{"compound": "CaCo5 intermetallic", "space_group": "P6/mmm, No. 191", "method": "r2SCAN", "average volume per atom [A^3/atom]": 14}
{"compound": "TaTiRh2 intermetallic", "space_group": "P4/mmm, No. 123", "method": "r2SCAN", "ρ [g cm⁻³]": 11.68, "nearest-neighbor distance averaged over all atoms [angstrom]": 2.729, "unit cell dimension a [angstrom]": 4.647, "c-axis lattice parameter [angstrom]": 2.862, "⟨d_NN⟩ (Rh site, 8-fold coordination) [angstrom]": 2.729}
{"compound": "ordered Mg0.6Hg0.4S0.2Te0.8", "space_group": "R3m, No. 160", "method": "r2SCAN", "average volume per atom [A^3/atom]": 32}
{"compound": "C2N2", "space_group": "Pbca", "method": "RS-DDH", "computed band gap [eV]": 8.6}
{"compound": "titanium manganese sulfide (Ti3MnS6)", "space_group": "R-3, No. 148", "method": "PBEsol+SOC", "net magnetic moment μ [μ_B/atom]": 0.3}
{"compound": "C5 Nb1 Si3 Ti1", "space_group": "P3m1, No. 156", "system": "[0001] axis strained uniaxially by +1%", "method": "optB88-vdW", "D(E) averaged from about 0.2 eV below to about 0.2 eV above E_F [states/eV per atom]": 0.308}
{"compound": "Al4 Ge1 Sb2 Se1", "space_group": "I-42m, No. 121", "system": "using the Ga4GeSb2Se cell parameters", "method": "PET-MAD-S 1.6 (machine-learned potential)", "bulk modulus [GPa]": 56}
{"compound": "barium vanadium sulfide", "space_group": "Pm-3m, No. 221", "system": "at 6 GPa", "method": "LDA", "computed band gap [eV]": 0.0}
{"compound": "Sc2Pd4ZnIn intermetallic", "space_group": "C2, No. 5", "method": "r2SCAN", "ρ [g cm⁻³]": 8.655, "nearest-neighbor distance averaged over all atoms [angstrom]": 2.736, "unit cell dimension a [angstrom]": 7.892, "b-axis lattice constant [angstrom]": 13.62, "c-axis lattice parameter [angstrom]": 7.912, "lattice parameter β (conventional cell) [degrees]": 109.7}
{"compound": "Al2 Co1 O8 S1", "space_group": "Cmmm, No. 65", "system": "(001) in-plane biaxial strain of +1.6%, no out-of-plane cell relaxation", "method": "HSE06", "largest on-site spin moment [Bohr magnetons]": 0.937, "⟨σ_∥⟩ (tension positive) [GPa]": 7.423}
{"compound": "CuAgGa4As2Te4", "space_group": "C222", "system": "at 2 GPa", "method": "HSEsol", "computed minimum direct band gap [eV]": 0.797}
{"compound": "LiLu2NbO6", "space_group": "P21/c", "system": "+1.6% biaxial strain in the (010) plane", "method": "r²SCAN+SOC", "computed minimum direct band gap [eV]": 3.955}
{"compound": "selenium(IV) oxide", "space_group": "P212121, No. 19", "method": "rev-vdW-DF2", "m_e* [m₀]": 0.85}
{"compound": "ZrSn3S7Te", "space_group": "P3m1", "system": "-0.8% uniaxial strain along [1-100]", "method": "LDA", "D(E) averaged from about 0.4 eV below to about 0.4 eV above E_F [states/eV per atom]": 0.168}
{"compound": "indium monoselenide", "space_group": "I4/mmm, No. 139", "method": "LDA", "D(E) averaged from about 0.2 eV below to about 0.2 eV above E_F [states/eV per atom]": 0.168, "Fermi-surface average of v_F [10⁵ m/s]": 5.350}
{"compound": "titanium manganese boride (Ti7MnB8)", "space_group": "Cm, No. 8", "method": "PBEsol", "computed band gap [eV]": 0.0}
{"compound": "MgAu5Hg2 intermetallic", "space_group": "I4/mmm, No. 139", "method": "r2SCAN", "bulk modulus [GPa]": 101}
{"compound": "paramontroseite vanadium dioxide", "space_group": "Pnma, No. 62", "system": "[001] axis strained uniaxially by +2%", "method": "LDA", "net magnetic moment μ [μ_B/atom]": 0.3}
{"compound": "Ag6Cu intermetallic", "space_group": "R-3, No. 148", "method": "PBEsol+SOC", "D(E) averaged from about 0.2 eV below to about 0.2 eV above E_F [states/eV per atom]": 0.271}
{"compound": "cesium potassium indium chloride (Cs2KInCl4)", "space_group": "Cm, No. 8", "method": "r2SCAN", "enthalpy of formation [eV per atom]": -1.9}
{"compound": "Mn1 O8 Sc2 Te1", "space_group": "Cmmm, No. 65", "system": "spins antiparallel between neighbouring (001) planes", "method": "TPSSh", "largest on-site spin moment [Bohr magnetons]": 2.856, "median optical transition energy E_med [eV]": 7.352}
{"compound": "Pu2O2S", "space_group": "P-3m1", "system": "+1.6% uniaxial strain along [0001]", "method": "r2SCAN", "lowest zone-centre optic mode frequency (negative when imaginary) [1/cm]": 81.61}
{"compound": "beryllium magnesium telluride (BeMg4Te5)", "space_group": "I-4, No. 82", "method": "r2SCAN", "bulk modulus [GPa]": 42}
{"compound": "C6 Cl2 N2 S4", "space_group": "P21/c, No. 14", "method": "HSE06+D3", "computed minimum direct band gap [eV]": 1.593, "directional harmonic mean hole mass ⟨1/m_h*⟩⁻¹ [m₀]": 4.320}